Calculated properties

1. the gas-phase oxidative addition Ru(CH3)Cp(CO) + CH4 → RuH(CH3)2Cp(CO): PW6B95-D3(BJ) on a saddle from the learned potential OrbMol-v2 (remark: not checked against measurements; DFT didn't confirm this saddle) TS electronic energy relative to the isolated reactants (singlet surface, step 1 of 2) -12.3 kJ mol⁻¹